Simulation summary

BaZn3Al4 (P4/mmm), Pb substituting for Al, 1 in 16 by OFR2 (remark: doubtful: it includes the strain energy of another functional's geometry) → energy of substitution 0.41 eV